Simulation summary

crystal & system & method & result \\
\hline
acetylacetone (enol) adsorbed on zinc-blende ZnS(110), with one H2S for each top Zn, a third of them split into SH and H & molecular adsorbate, areal density 0.82 nm⁻² & r2SCAN+rVV10 & net Bader charge on the adsorbate 0.01 e; vacuum level shift on adsorption -0.85 eV \\
antipolar orthorhombic (Pbca) Hf0.5Zr0.5O2 with Al on 6.25% of the cation sites and W on 3.12% of the cation sites & stress-free, one quasi-random Zr15Hf14Al2WO64 cell & r2SCAN+rVV10 & mean Bader charge of Al 2.60 e; mean Bader charge of Hf 2.73 e; mean Bader charge of Zr 2.69 e; mean Bader charge of W 3.13 e; mean Bader charge of O -1.36 e \\